formula & symmetry & system & functional & remark & calculated smallest direct gap [eV] \\
\hline
MoLuO$_{4}$Cl & #2 & - & HSE & - & 4.569 \\
ZrTaN3 & Pnma & - & EV93 & doubtful: the gap is so narrow that the bands may be crossed or inverted & 0.096 \\
RbNaHg2Br6 & R-3 & - & r²SCAN & - & 2.662 \\
BaZrP2 & R-3m & (11-20) surface, 3.9 Å film & vdW-DF-cx & - & 1.050 \\